Simulation summary

Calculations on ThCr2Si2-type GdIr2Si2 ((001)-plane biaxial strain: -1%) with DFT-PBEsol yield a magnetic moment of 0.00 μB/atom.
Calculations on Cr2Ru3Ir3 (Fmmm) with DFT (LDA) yield a magnetic moment of 0.15 μB/atom.
Calculations on FeB-type MnB (Pnma) (+1% biaxial strain in the (100) plane) with DFT-PBEsol yield a magnetic moment of 0.88 μB/atom. Experimentally, unstrained MnB (Pnma) has a saturation moment per atom of 0.96 μB (extrapolated to 0 K).
Calculations on Fe2Co3Sn (P-3m1) (on the lattice of Fe2Co3Ge) with DFT-PBEsol yield a magnetic moment of 1.57 μB/atom.
With DFT-PBEsol, we obtain for intermetallic Ti3Cu4 (I4/mmm) (under uniaxial strain of -1% in the [001] direction) a magnetic moment of 0.04 μB/atom.
With DFT-PBEsol, we obtain for Li2CrOCl5 (Cm) a magnetic moment of 0.11 μB/atom.
With optB88-vdW, we obtain for the chromium palladium platinum nitride Cr6PdPtN2 (Fm-3m) ([001]–[110] shear strain: +6.75%) a magnetic moment of 0.00 μB/atom.
With DFT (r2SCAN), we obtain for VPSe (Immm) (on the lattice of NbPSe) a magnetic moment of 0.28 μB/atom.
With DFT (LDA), we obtain for intermetallic Mn5Ga (Cmmm) a magnetic moment of 0.55 μB/atom.
Calculations on MnGeN2 (manganese germanium nitride) (P6_3/mmc) (at the lattice parameters of CoGeN2) with DFT (LDA) yield a magnetic moment of 0.50 μB/atom.
Calculations on IrCo7 (Fm-3m) with DFT (r2SCAN) yield a magnetic moment of 1.78 μB/atom.
Calculations on VInSbF6 (P3) (under biaxial strain of +2% in the (0001) plane, other dimensions fixed) with hybrid DFT (HSE06) yield a magnetic moment of 0.33 μB/atom.
Calculations on intermetallic SrMnSn (P4/nmm) (at the lattice parameters of BaMnSn) with DFT (r2SCAN) yield a magnetic moment of 0.00 μB/atom.
Calculations on VBr2 (P-3m1) with rVV10 yield a magnetic moment of 1.00 μB/atom.
Calculations on intermetallic VCo3Al2 (P4/mmm) with PBEsol+SOC yield a magnetic moment of 0.36 μB/atom.
Calculations on intermetallic Y6Co4NiPd (I4/mmm) (+2.4% uniaxial deformation along [100], cell otherwise fixed) with DFT (r2SCAN) yield a magnetic moment of 0.19 μB/atom.
With DFT (r2SCAN), we obtain for Nb5Fe (P4/mmm) (-0.8% biaxial strain in the (001) plane) a magnetic moment of 0.09 μB/atom.
Calculations on the cobalt manganese nickel boride Co2MnNiB2 (Fmm2) with hybrid DFT (HSE06) yield a magnetic moment of 1.16 μB/atom.
Calculations on LaCo2Ga2B (P4/mmm) (+1.12% shear strain between [100] and [001]) with DFT-PBEsol yield a magnetic moment of 0.23 μB/atom.
Calculations on MnNiIrSn (Pmmm) with DFT (LDA) yield a magnetic moment of 0.97 μB/atom.
With r²SCAN+rVV10, we obtain for the aluminum cobalt germanide AlCo3Ge2 (P6/mmm) a magnetic moment of 0.11 μB/atom.
With hybrid DFT (HSE06), we obtain for the nickel lead oxide Ni2PbO4 (Fd-3m) a magnetic moment of 0.57 μB/atom.
With HSE12s, we obtain for intermetallic FeCo4Ga3 (P4/mmm) a magnetic moment of 1.36 μB/atom.
With r²SCAN+rVV10, we obtain for intermetallic CoNi5 (P4/mmm) (under uniaxial strain of -0.8% in the [110] direction) a magnetic moment of 0.93 μB/atom.
With DFT-PBEsol, we obtain for RhAg (Pm-3m) a magnetic moment of 0.54 μB/atom.
With AM05, we obtain for intermetallic Mn2AlIn3 (Fmmm) a magnetic moment of 0.74 μB/atom.
With PBEsol+SOC, we obtain for tetragonal rutile vanadium dioxide a magnetic moment of 0.33 μB/atom.
Calculations on Ni2AuCu (P4/mmm) with DFT-PBEsol yield a magnetic moment of 0.18 μB/atom.
Calculations on intermetallic Zr2FeIn (P4/mmm) with DFT (r2SCAN) (remark: doubtful: it relaxed to a cell whose proportions differ from the given one's by over 8%) yield a magnetic moment of 0.23 μB/atom.
Calculations on intermetallic TiCo5 (P-62m) with DFT-PBEsol yield a magnetic moment of 0.81 μB/atom.
With r²SCAN+rVV10, we obtain for the iron sulfide Fe5S4 (I4/m) a magnetic moment of 1.86 μB/atom.
With PBEsol+SOC, we obtain for FeRuPt2 (P4/mmm) a magnetic moment of 0.90 μB/atom.